Simulation summary

Task: estimate the transition-state theory on r2SCAN+rVV10 result for the etch step (*C)3SiH + H2O(g) → (*C)3Si(OH) + H2(g) (H2O replacing H) on 4H-SiC(0001) surface with each topmost Si atom terminated by one H atom (0.98 nm² surface cell) (remark: this method missed its lab check on barriers; on the hexagonally stacked one of this polytype's two terraces).
Answer: base-10 logarithm of the reaction rate in s⁻¹ per unoccupied site, starting from the gaseous reactant at 1 Torr and 25 °C -22.6, base-10 logarithm of the reaction rate in s⁻¹ per unoccupied site, starting from the gaseous reactant at 1 Torr and 250 °C -12.0, base-10 logarithm of the reaction rate in s⁻¹ per unoccupied site, starting from the gaseous reactant at 1 Torr and 600 °C -6.2 and common logarithm of the rate coefficient in s⁻¹ for crossing the barrier from the adsorbed state at 25 °C -16.5